Simulation summary

| compound | symmetry | system | method | remark | result |
|---|---|---|---|---|---|
| MnPdAu₄Ni₆ | Pmm2, No. 25 | - | r2SCAN meta-GGA | doubtful: it includes the strain energy of another functional's geometry | formation energy 0.08 eV per atom |
| AuInBi | C2/m | - | DFT (PBEsol) | - | bulk modulus 62 GPa |
| Au₆Ag₂Zn₃ | C2/m, No. 12 | Mg at the Ag position, 1 in every 6 substituted | DFT (PBEsol) | - | substitution energy -1.08 eV |
| RhCoZnSn(110) surface | F4̄3m, No. 216 | t_film = 8.6 Å | HSE06 hybrid DFT | - | calculated band gap 0.00 eV |
| NaCaIrH6 | F-43m | neutral Ir vacancy, 72-atom cell, from the pure elements | MACE-MPA-0 (machine-learned potential) | - | formation energy 7.94 eV |
| alpha-cristobalite silica | - | C at the O position, 6.25% C doping | HSE06 hybrid DFT | - | lattice constant a 5.131 Å; lattice constant c 7.190 Å; mean distance from the doped site to its 2 nearest neighbours 1.813 Å; change in volume per atom 4.261 % |
| Cs₂TeCl₄I₂ | I4/mmm, No. 139 | neutral Cl vacancy, vs. pure elements, 36 atoms/cell | HSE06 hybrid DFT | - | formation energy 1.69 eV |
| chalcopyrite silver aluminum sulfide | I4̄2d, No. 122 | Ni at the Al position, 1 in every 10 substituted | r2SCAN meta-GGA | - | lattice constant a 5.711 Å; lattice constant c 10.36 Å; mean distance from the doped site to its 4 nearest neighbours 2.226 Å; change in volume per atom -0.572 % |
| CoAl₂TeO₈ | Cmmm, No. 65 | neutral antisite Co on the Al sublattice, vs. pure elements, 24 atoms/cell | r2SCAN+rVV10 | - | formation energy 5.08 eV |
| VCo2Ga3 | P4/mmm | (110) surface, 7.9 Å film | HSE06 hybrid DFT | - | density of states within about 0.2 eV of the Fermi level 0.487 states/eV per atom |
| Ti₂Ag(101) surface | I4/mmm, No. 139 | t_film = 14.1 Å | PET-OMAD-S (machine-learned potential) | - | surface energy 2.06 J/m² |
| hexagonal lithium peroxide | P6₃/mmc, No. 194 | K at the Li position (site 2 of 2), 1 in every 16 substituted | DFT (PBEsol) | - | substitution energy 3.74 eV |
| FeCo₃Ni₃ | P6₃/m, No. 176 | - | DFT (PBEsol) | - | density of states within about 0.4 eV of the Fermi level 0.797 states/eV per atom; spin polarisation near the Fermi level -46.81 %; largest spin moment on one atom 2.643 μB |
| Ba₂AuCu | Amm2, No. 38 | - | DFT (PBEsol) | - | lowest optical phonon at the zone centre (negative if imaginary) 62.20 cm⁻¹ |
| Ta₃W₂Mo₂(100) surface | P1̄, No. 2 | t_film = 8.1 Å | r2SCAN meta-GGA | - | mean distance to the nearest neighbour 2.633 Å; distance between the film's outermost nuclei 7.309 Å; shortest distance between two atoms 2.531 Å |
| PdAl₅ | I4/mcm, No. 140 | neutral Pd vacancy, calculated in a cell of 48 atoms | r2SCAN meta-GGA | - | density of states within about 0.4 eV of the Fermi level 0.280 states/eV per atom |
| Hf₃Ti₂Sb₃ | P6₃/mcm, No. 193 | neutral antisite Hf on the Ti sublattice, vs. pure elements, 32 atoms/cell | HSE06 hybrid DFT | doubtful: it includes the strain energy of another functional's geometry | formation energy 0.31 eV |
| Hf4TaSb4 | I4/m | - | MS1 | doubtful: it includes the strain energy of another functional's geometry | energy of mixing from Hf5Sb4 and Ta5Sb4 in the I4/m structure -35.84 meV/atom |
| La₅GaTe₈ | I4̄, No. 82 | Y at the La position (site 2 of 2), 1 in every 10 substituted | MACE-MPA-0 (machine-learned potential) | - | substitution energy 0.72 eV |
| Sc2C | R-3m | neutral Sc interstitial, 36-atom cell, Sc-rich | DFT (PBEsol) | - | formation energy 3.26 eV |
| Rh3Co7 | Amm2 | (110) surface, 7.8 Å film | r2SCAN meta-GGA | - | density of states within about 0.2 eV of the Fermi level 0.762 states/eV per atom; spin polarisation near the Fermi level -60.91 %; largest spin moment on one atom 2.206 μB |
| Cs₂KIrH₆(110) surface | Fm3̄m, No. 225 | t_film = 9.3 Å | MGGAC | - | calculated band gap 2.70 eV |
| VW(001) surface | P4/nmm, No. 129 | t_film = 12.2 Å | HSE06 hybrid DFT | - | work function 4.29 eV |
| Pt₆Ga₈Ge(101̄1) surface | R3̄, No. 148 | t_film = 11.8 Å | r2SCAN meta-GGA | - | work function 4.75 eV |